{"compound": "inverse perovskite Ba3GeO", "space_group": "Pnma, orthorhombic", "method": "GGA-PBEsol", "average volume per atom [A^3/atom]": 29.8}
{"compound": "(11-20) AuYSi surface", "space_group": "P-6m2, hexagonal", "system": "6.4 Å film", "method": "HSE", "electron work function [eV]": 4.14}
{"compound": "Al6Cu3Ni2Pt", "space_group": "Fmm2, orthorhombic", "system": "Pb_Al center (next to 6 Al, 2 Cu, 4 Ni and 2 Pt), 1 in 12", "method": "r²SCAN", "length of lattice vector a [Å]": 5.989, "lattice parameter b [Å]": 6.014, "cell parameter along the c axis [Å]": 17.74, "average of the 14 shortest interatomic distances from the doping site [Å]": 2.862, "atomic volume change ΔΩ/Ω0 [%]": 4.194}
{"compound": "ordered ScSi0.25Ge0.75", "space_group": "Cm, monoclinic", "method": "r²SCAN", "N(E) within ~0.4 eV of EF [states/eV per atom]": 0.477, "energy of mixing ΔE_mix (reference states: ScSi and ScGe, both in space group Cmcm) [meV/atom]": 4.800}
{"compound": "CuNi6Co", "space_group": "P4/mmm, tetragonal", "system": "Zn_Ni center (next to 4 Co and 8 Ni), 1 in 24", "method": "r²SCAN", "length of lattice vector a [Å]": 3.509, "cell parameter along the c axis [Å]": 6.960, "average of the 12 shortest interatomic distances from the doping site [Å]": 2.487, "atomic volume change ΔΩ/Ω0 [%]": 0.721}
{"compound": "Zr4Sc", "space_group": "C2/m, monoclinic", "method": "GGA-PBEsol", "N(E) within ~0.4 eV of EF [states/eV per atom]": 1.397}
{"compound": "(10-10) VMoC2 surface", "space_group": "P-3m1, trigonal", "system": "7.4 Å film", "method": "r2SCAN+D3(BJ)-ATM", "electron work function [eV]": 4.59}
{"compound": "RuW3Ni2Cu2Al8", "space_group": "Fmmm", "method": "GGA-PBEsol", "average volume per atom [A^3/atom]": 13.5}
{"compound": "(10-10) Al3AuSc2 surface", "space_group": "P63/mmc, hexagonal", "system": "13.9 Å film", "method": "r²SCAN", "electron work function [eV]": 3.61}
{"compound": "ordered Sb2S0.5Te2.5", "system": "S_Sb⁰ center (site 3 of 4) in a sheet, 20-atom cell", "method": "GGA-PBEsol", "thickness between the outermost atoms [Å]": 7.601, "mean outward relaxation of the nearest neighbours around the defect [Å]": 0.059, "maximum atomic displacement in the host lattice [Å]": 1.032}
{"compound": "(010) ordered In0.5Al0.5Se surface", "space_group": "Cc, monoclinic", "system": "8.7 Å film", "method": "DFT-LDA", "valence band maximum below the vacuum level [eV]": 5.35}
{"compound": "(100) AuLiS2 surface", "space_group": "C2/m, monoclinic", "system": "10.1 Å film", "method": "SCAN", "remark": "doubtful: it includes the strain energy of another functional's geometry", "surface energy per unit area [J/m²]": 0.24}